formula  system  functional  remark  binding energy (positive = bound) relative to interstitial H located 8.6 Å into the Si, with the Fermi level at the Si valence band maximum [eV]  E<sub>b</sub> (relative to H_i at 8.6 Å depth in Si, E<sub>F</sub> = E<sub>V</sub> + E<sub>g</sub>/2 of Si, positive if bound) [eV]  binding energy relative to interstitial H at a depth of 8.6 Å in the Si (positive if bound) with the Fermi level at the Si conduction band minimum [eV]
nitrided SiO<sub>2</sub>/Si(001) system  Si dangling bond (backed by three Si, a model of the Pb1 centre) with added H near the interface, at a depth of 0.6 Å in the Si from interface 2  DFT (r2SCAN)  one site in one model; a lower structure may be missing; the same calculation in HSE06 missed its lab check  2.25  2.63  2.50